Computed values

HSE06 hybrid DFT gives Mg2Zn4SeTe5 (No. 156) a calculated largest energy gap near the Fermi level of 1.798 eV and a calculated E_gap (HOMO-LUMO) of 1.798 eV. PBEsol+D3 predicts that an ordered Mg0.2Hg0.4Zn0.4Te(100) slab (No. 119) (8.9-Å-thick slab) has a calculated minimum direct energy gap of 1.299 eV.